Computed values

a single Mo adatom on Cu(100) with a quarter monolayer of C
functional: r2SCAN+rVV10
remark: not checked against measurements; the adatom is metastable, as it's lower once it enters or rearranges the surface; it may sink or react before it hops; the added element's arrangement is assumed
lowest-barrier direction's hop activation energy: 0.345 eV

a single Mo adatom on Ru(0001) with Pt in a quarter of its top layer
functional: RPBE
remark: not checked against measurements; the added element's arrangement is assumed
lowest-barrier direction's hop activation energy: 1.090 eV

single Ru adatom on the W(110) surface alloy with 25 at.% Al in the outermost layer
functional: DFT-PBEsol
remark: not checked against measurements; the added element's arrangement is assumed
lowest-barrier direction's hop activation energy: 1.234 eV

isolated Cu adatom on Mo(110) under 3% biaxial tensile strain
functional: r2SCAN+rVV10
remark: not checked against measurements
lowest-barrier direction's hop activation energy: 0.283 eV